gas-phase reaction cyclo[CH(CH3)CH2CH2CH2CH2CH2] → cyclo[CH2CH2CH2CH2CH2CH] + CH3 by CCSD(T)//PBE0-D3(BJ) → Δ$_r$H(298 K) 371.3 kJ/mol